Simulation summary

## Fe3CoRh4As8 [Cm]
DFT-HSE06 results
density of states within about 0.4 eV of the Fermi level: 0.167 states/eV per atom

## Rh2Sb [Pnma]
SCAN results
density of states within about 0.4 eV of the Fermi level: 0.635 states/eV per atom

## Heusler Rh2CuSn
SG4 results
density of states within about 0.4 eV of the Fermi level: 0.488 states/eV per atom

## Mg6La2Ge3 [P-62m]
r2SCAN+SOC results
density of states within about 0.4 eV of the Fermi level: 0.191 states/eV per atom

## rhombohedral perovskite LaCuO3, Ni_Cu defect, 1 out of 8
DFT (LDA) results
density of states within about 0.4 eV of the Fermi level: 0.276 states/eV per atom

## Sc4IrPt2Zn [R-3m], neutral Sc_Pt defect, calculated in a cell of 32 atoms
DFT-HSE06 results
density of states within about 0.4 eV of the Fermi level: 0.422 states/eV per atom

## Sc3NiC4 [Immm]
r2SCAN+rVV10+SOC results
density of states within about 0.4 eV of the Fermi level: 0.276 states/eV per atom

## Cu2TiTe3, I_Te defect (next to 3 Cu and 2 Ti) in a sheet, x_I = 16.7%
DFT-HSE06 results
density of states within about 0.4 eV of the Fermi level: 0.349 states/eV per atom

## C15 ZrCo2
DFT-r2SCAN results
density of states within about 0.4 eV of the Fermi level: 1.196 states/eV per atom

## Sr4RuFeO8 [Cmmm], neutral O_i defect, calculated in a cell of 28 atoms
DFT-r2SCAN results
density of states within about 0.4 eV of the Fermi level: 0.102 states/eV per atom
spin polarisation near the Fermi level: 54.96 %
net spin moment of the cell: 15.66 μB
largest spin moment on one atom: 3.879 μB

## PtAuCuIn [I-4m2]
DFT-PBEsol results
density of states within about 0.4 eV of the Fermi level: 0.302 states/eV per atom

## Cu2Cr3SbSe8 [R-3m]
DFT-r2SCAN results
density of states within about 0.4 eV of the Fermi level: 0.286 states/eV per atom
spin polarisation near the Fermi level: 14.92 %
largest spin moment on one atom: 3.006 μB

## Y3Zn11 [C2/m], neutral O_i defect, calculated in a cell of 28 atoms
DFT-PBEsol results
density of states within about 0.4 eV of the Fermi level: 0.406 states/eV per atom

## Sr3La3Si4 [C2], neutral V_Sr defect (12-fold site), calculated in a cell of 30 atoms
DFT-HSE06 results
density of states within about 0.4 eV of the Fermi level: 0.558 states/eV per atom

## MgGa [P-6m2], In_Ga defect, 1 out of 18
DFT-HSE06 results
remark: doubtful
density of states within about 0.4 eV of the Fermi level: 0.305 states/eV per atom

## HfZrCS [P63mc], Br_S defect, 1 out of 8
DFT-HSE06 results
density of states within about 0.4 eV of the Fermi level: 0.214 states/eV per atom

## ScTi2Ga4 [I4/mmm], neutral Ga-on-Sc antisite, 28-atom cell
DFT-PBEsol results
density of states within about 0.4 eV of the Fermi level: 0.759 states/eV per atom

## V3Mo8 [C2/m]
DFT-r2SCAN results
density of states within about 0.4 eV of the Fermi level: 0.542 states/eV per atom

## PdPtBi2 [P-3m1]
DFT-r2SCAN results
density of states within about 0.4 eV of the Fermi level: 0.457 states/eV per atom

## Sn7Ge3Si4 [P1], neutral Ge vacancy (site 1 of 3), 42-atom cell
DFT-HSE06 results
remark: doubtful: a label or description may not fit the structure that was computed
density of states within about 0.4 eV of the Fermi level: 0.181 states/eV per atom

## Ba2Cu2CoO2S2 [I4/mmm], neutral V_Cu defect, calculated in a cell of 36 atoms
DFT-PBEsol results
density of states within about 0.4 eV of the Fermi level: 0.529 states/eV per atom
net spin moment of the cell: 8.862 μB
largest spin moment on one atom: 1.850 μB

## LaRhGa6 [P4/mmm]
DFT-HSE06 results
density of states within about 0.4 eV of the Fermi level: 0.261 states/eV per atom

## Ti5Sn3 [P63/mcm], Bi_Ti defect (8-fold site), 1 out of 20
DFT-HSE06 results
density of states within about 0.4 eV of the Fermi level: 0.557 states/eV per atom

## Ni5As [C2/m]
r2SCAN+rVV10 results
density of states within about 0.4 eV of the Fermi level: 1.234 states/eV per atom